crystal  symmetry  system  theory  result
AlHg2CuSe4  I-42m  -  PET-OMat-S (machine-learned potential)  wavenumber of the lowest-lying optical phonon at the Brillouin zone centre (negative if imaginary) 29.36 cm⁻¹
δ-vanadyl phosphate  -  -1% [001] uniaxial strain  PBEsol  wavenumber of the lowest-lying optical phonon at the Brillouin zone centre (negative if imaginary) -41.26 cm⁻¹; ⟨ε_∞⟩ 4.039; n_∞ (orientational average) 2.010; refractive index difference n_e − n_o 0.172
BaSr2Ag4  Immm  -  PET-OMat-S (machine-learned potential)  wavenumber of the lowest-lying optical phonon at the Brillouin zone centre (negative if imaginary) 44.02 cm⁻¹
Ti4Cr3  I4/mmm  -  PET-OMat-S (machine-learned potential)  wavenumber of the lowest-lying optical phonon at the Brillouin zone centre (negative if imaginary) 44.67 cm⁻¹
Cu2ScO4  I4_1/a  -  PBEsol  wavenumber of the lowest-lying optical phonon at the Brillouin zone centre (negative if imaginary) 169.3 cm⁻¹
xenon difluoride  I4/mmm  -  r²SCAN+D3(BJ)  wavenumber of the lowest-lying optical phonon at the Brillouin zone centre (negative if imaginary) 116.7 cm⁻¹
CdInAsTe  R3m  -  SevenNet-0+D3(BJ) (machine-learned potential)  wavenumber of the lowest-lying optical phonon at the Brillouin zone centre (negative if imaginary) 33.52 cm⁻¹
Mn4TiSc  P4/mmm  -  PET-OMat-S (machine-learned potential)  wavenumber of the lowest-lying optical phonon at the Brillouin zone centre (negative if imaginary) 117.0 cm⁻¹
carbon dioxide  P4_2/mnm  P = 1 GPa  r²SCAN+D3(BJ)  wavenumber of the lowest-lying optical phonon at the Brillouin zone centre (negative if imaginary) 118.3 cm⁻¹
C29H23OP  Cc  P = 1 GPa  PET-OMAD-S+D3(BJ) (machine-learned potential)  wavenumber of the lowest-lying optical phonon at the Brillouin zone centre (negative if imaginary) 31.54 cm⁻¹
Zn2Hg2CdS5  R3m  -  Stillinger-Weber (force field)  wavenumber of the lowest-lying optical phonon at the Brillouin zone centre (negative if imaginary) 38.84 cm⁻¹
PtFe7  Pmmm  -  HSE06  wavenumber of the lowest-lying optical phonon at the Brillouin zone centre (negative if imaginary) 77.99 cm⁻¹